Simulation summary

When the thermal Ru ALD recipe on Ru(0001) with a Ru(C$_6$H$_6$)(CHD) dose, then a dose of CH$_3$CH$_2$I, then one of H$_2$ (doses: 10 Pa for 2 s then 100 Pa for 10 s then 100 Pa for 10 s, with 5 s purges, chd: 1,3-cyclohexadiene) is calculated with a mean-field microkinetic model on rev-vdW-DF2 (worse than guessing on published processes) (remark: this model missed its lab check; the model has no sink for the precursor's carbon, so any that stays limits growth; no growth of Ru, with solid C favoured; that may be false, as this functional puts deposition too far uphill; not yet steady; a gap in growth may be false, as a full layer can jam in the model), the net areal density of Ru atoms added per cycle at 100 °C is 0.030 atoms/nm².
We ran a mean-field microkinetic model on rev-vdW-DF2 (worse than guessing on published processes) on thermal ALD of RuSi on Ru/Si-terminated CsCl-type RuSi(110) from Ru(tmm)(CO)3, then SiH3N(CH3)2 (doses: 10 Pa for 2 s then 100 Pa for 10 s, with 5 s purges, tmm: trimethylenemethane) (remark: this model missed its lab check; the model has no sink for the precursor's carbon, so any that stays limits growth; no growth of RuSi, with solid C favoured; that may be false, as this functional puts deposition too far uphill) and found that its net areal density of Ru atoms added per cycle at 100 °C is 0.00 atoms/nm², its net areal density of Si atoms added per cycle at 100 °C is 0.00 atoms/nm², its net areal density of Ru atoms added per cycle at 200 °C is 0.00 atoms/nm², its net areal density of Si atoms added per cycle at 200 °C is 0.00 atoms/nm², its net areal density of Ru atoms added per cycle at 300 °C is 0.00 atoms/nm² and its net areal density of Si atoms added per cycle at 300 °C is 0.00 atoms/nm².